First-principles data

orthorhombic Au1 Ba1 Ga2 Sn1 in Imm2, No. 44 | DFT (r2SCAN) | electrons per atom (filled shells, Ba 5p): 5.9 | band centre from the Fermi level (filled shells, Ba 5p): -13.63 eV | electrons per atom (filled shells, Au 5d): 9.6 | band centre from the Fermi level (filled shells, Au 5d): -5.00 eV | electrons per atom (filled shells, Ga 4s): 1.4 | band centre from the Fermi level (filled shells, Ga 4s): -5.86 eV